Simulation summary

With DFT-r2SCAN, we obtain for an O atom (bonded to 2 Ga and 1 Zn; 2.63 Å from the defect) at an O vacancy with one H 2.1 Å away (charge -1; as H on metal; the missing O was bonded to 1 In, 1 Ga and 1 Zn; the metals nearest to the vacant site are Zn at 1.5 Å, Ga at 1.6 Å, In at 2.4 Å, Ga at 3.1 Å and Zn at 3.3 Å) in a-InGaZnO (In:Ga:Zn = 1:3:2) (remark: not checked against measurements; a learned potential made the glass; the structure isn't a minimum in HSE06; metals trap two of the electrons, and in HSE06 such forms are almost never as stable as charge +1; without the cell's charged background, about 0.2 eV higher per unit of positive charge; with the core hole its sign may differ) an O 1s BE shift (initial state only) vs. mean O BE of the defect-free film of -0.47 eV and an O 1s binding energy shift in the initial-state approximation, relative to the same atom without the defect of -0.20 eV.
Calculations on O-precovered Mo(110) (10.7 O per nm²) with adsorbed MoOF$_4$ (periodic surface cell of 1.12 square nanometres) with rev-vdW-DF2 (remark: the layer rearranges into a higher form than its reference, and a lower one may exist; an adsorbed state may be short-lived; the layer has a lower arrangement that the search missed) yield a minimum Mo(ads)-Mo(surf) bond distance of 2.77 Å, a d$_{min}$(F–Mo), adsorbate F to surface Mo of 2.11 Å, a d$_{min}$(O–Mo), adsorbate O to surface Mo of 2.06 Å, a longest Mo-F bond length in the adsorbate of 2.05 Å and a d_Mo–O of the adsorbed species of 2.01 Å.
Calculations on an N vacancy with added 2 H near the interface of Si3N4 on the polar faces of GaN (6.0 Å into the GaN from interface 2, the N face, (000-1), of GaN against Si3N4) with DFT-HSE06 (remark: one site in one model; its depth differs with its charge; not checked against measurements) yield a binding energy (positive if bound) relative to 2 separate atoms of interstitial H 4.9 Å into the GaN (Fermi level at the VBM of GaN) of -0.37 eV and a binding energy (positive if bound) relative to 2 separate atoms of interstitial H 4.9 Å into the GaN (Fermi level at mid-gap of GaN) of 0.27 eV.
Calculations on Cd dissolved in TaN (tantalum nitride) (No. 189) (chemical-potential range limited by precipitation of the pure elements or by vacancies forming spontaneously, without other compounds as competing phases) with DFT-r2SCAN (remark: this method missed its lab check; may not be converged with the cell's size; this route is in doubt) yield an equilibrium activation energy for diffusion by the Ta vacancy mechanism, relative to its most stable site (Ta-rich limit) of 7.19 eV and an equilibrium activation energy for diffusion by the Ta vacancy mechanism, relative to its most stable site (N-rich limit) of 4.49 eV.
With DD-r2SCAN, we obtain for a substitutional Co impurity at the Ti site (CoTi) in tetragonal strontium titanate (total magnetic moment 3 μB for q = 0 and 4 μB for q = -1, metastable configuration at q = 0) (remark: depends on the cell's size; may include a distortion of the host itself; from an extrapolated curve; such barriers missed their lab check, and real ones can be far lower) a nonradiative electron capture barrier in the Marcus approximation, charge state 0 before capture of 0.61 eV, a classical thermal barrier for hole capture from the 1D configuration-coordinate model, starting charge state -1 of 0.03 eV and a Marcus activation energy for hole capture by the defect in charge state -1 of 0.04 eV.
Calculations on a substitutional Sb impurity at the Ga site (SbGa) in 3C-gallium phosphide (charge -1, spin 1/2, about C3v symmetry, nucleus: P with 3 Ga at 2.33 to 2.34 Å, 2.99 Å from the atom with the most spin) with DFT-HSE06 yield a site spin magnetisation (Voronoi-cell integration) of 0.129 electrons, a local s-channel spin population (PAW-sphere projection) of 0.028 electrons, a p-orbital spin population in the atom's PAW sphere of 0.050 electrons and a d contribution to the site's PAW-sphere spin magnetisation of 0.004 electrons.
With HSE06-D3//r2SCAN+rVV10, we obtain for GaMe3 adsorbed on α-cristobalite SiO2(101) with 4.9 Cl per nm² (coverage 0.61 per nm², reacted: split into GaC2H6Cl (with Cl from the surface, unbound) and CH3 (on Si), 1 Ga-C bond opened) (remark: not checked against measurements; other products may be lower) a reactive adsorption energy from the gas (negative if exothermic) of -1.25 eV.
With PBEsol on HSE06 geometries, we obtain for a pair made of a substitutional Cu impurity at the Zn site and a substitutional S impurity at the O site (CuZn–SO) in wurtzite zinc oxide (charge 0, spin 1/2, about Cs symmetry, nucleus: O with 1 Cu at 1.91 Å and 3 Zn at 1.96 to 1.98 Å, 1.91 Å from the atom with the most spin, mean of 2 alike) an isotropic part of the ¹⁷O hyperfine tensor of -14.5 MHz, a ¹⁷O dipolar hyperfine coupling T (A∥ = a$_{iso}$ + 2T) of -15.6 MHz, a ¹⁷O C$_Q$ of 0.72 MHz and a site spin magnetisation (Voronoi-cell integration) of 0.094 electrons.
With harmonic transition-state theory on RPBE//rev-vdW-DF2, we obtain for the decomposition of Si$_3$H$_8$* to SiH$_3$SiH$_2$SiH$_2$* + H* over silicon-terminated Mo$_3$Si(110) with preadsorbed iodine (5.9 atoms/nm²) (periodic surface cell of 1.35 square nanometres) (remark: it may split as it lands; the barrier may be far too high, as the top wasn't joined to the reactant; getting through the layer probably has a higher barrier; no saddle, as the path falls straight to the products; the reactant is unbound in this method, so this means little) a log10 k$_{fwd}$ (s⁻¹) at 200 °C of -6.0, a log10 k$_{fwd}$ (s⁻¹) at 300 °C of -3.0 and a log10 k$_{fwd}$ (s⁻¹) at 400 °C of -0.9.
Calculations on an In atom (bonded to 5 O; 3.37 Å from the defect) at interstitial H (charge -1; as a hydroxyl; nearest metals Zn at 2.5 Å, Zn at 2.5 Å, In at 2.7 Å, Ga at 2.7 Å and Zn at 3.2 Å) in a-InGaZnO (In:Ga:Zn = 2:1:3) with DFT-r2SCAN (remark: such values missed their lab check, which had only other elements; a learned potential made the glass; it may ionize in a larger cell; metals trap two of the electrons, and in HSE06 such forms are almost never as stable as charge +1) yield a ¹¹⁵In C_Q of 211 MHz and an EFG asymmetry parameter η of 0.46.
With DFT-HSE06, we obtain for a pair made of a substitutional Sc impurity at the Hf site and a H interstitial (Sc$_{Hf}$–H$_{i}$) in ferroelectric orthorhombic hafnium oxide (charge -1, spin 1/2, about C1 symmetry, nucleus: Sc with 7 O at 2.11 to 2.31 Å and 1 H at 2.39 Å, part of the defect, 2.39 Å from the atom with the most spin) (remark: not checked against measurements; this charge is never the stable one; the electron may be partly the host's own) an e²qQ/h of ⁴⁵Sc of -9.89 MHz and an EFG asymmetry parameter η of 0.58.
With DFT-PBEsol, we obtain for B hopping between interstitial positions in hexagonal lanthanum oxide (path: the lowest for long-range travel within one plane, charge -1) (remark: a change of spin could lower the barrier; a rival form or path lies close; the supercell may bias an open shell's anisotropy; not checked against measurements) a ∂E$_m$/∂ε$_{biax}$ in the (001) plane, tensile strain positive of 2 meV/%, a min. dE_m/dε over orientations (uniaxial stress ∥ [100], tensile ε > 0) of -54 meV/% and a largest (most positive) strain coefficient of the migration energy among orientations, under uniaxial tension along [100] of 51 meV/%.
Calculations on the reaction Al(C2H5)3(g) + 1/3 [CuCl]3(g) → Cu(s) + Al(C2H5)2Cl(g) + 1/2 C2H4(g) + 1/2 C2H6(g) with optB88-vdW//rev-vdW-DF2 (remark: this method missed its lab check, putting depositions too far uphill) yield a reaction energy (electronic) of -1.36 eV, a Δ$_r$G at 200 °C, p$_i$ = 1 bar for every gas of -1.72 eV, a Δ$_r$G at 300 °C, p$_i$ = 1 bar for every gas of -1.79 eV and a Δ$_r$G at 400 °C, p$_i$ = 1 bar for every gas of -1.87 eV.
With transition-state theory with Eckart tunneling on ωB97M-V//ωB97X-D3(BJ), we obtain for the gas-phase formation of SiI$_4$ and CH$_3$OH from SiI$_3$OCH$_3$ and HI by protonolysis (remark: this method missed its lab check on rates) a log10 rate constant (cm3 molecule-1 s-1, 100 °C, high-P limit) of -29.0, a log10 rate constant (cm3 molecule-1 s-1, 200 °C, high-P limit) of -25.9, a log10 rate constant (cm3 molecule-1 s-1, 300 °C, high-P limit) of -23.9 and a log10 rate constant (cm3 molecule-1 s-1, 400 °C, high-P limit) of -22.4.
Calculations on a suspended (11-20)-oriented film, 1.05 nm in thickness, of Al$_3$Pd$_2$ (No. 164) (5-atomic-layer-thick film) with PBEsol on rescaled r2SCAN geometries yield an electronic density of states at the Fermi energy, N(E$_F$) of 0.333 states/(eV atom).
With HISS, we obtain for C on Al's site in α-Al2O3 (R-3c) (net spin 2 μB at charge +3 and 1 μB at charge +2) a mass-weighted structural difference ΔQ = (Σ m$_i$ ΔR_i²)^½ between charge states +3 and +2 of 1.66 amu^½ Å and a maximum ionic displacement between the +3 and +2 charge states of 0.18 Å.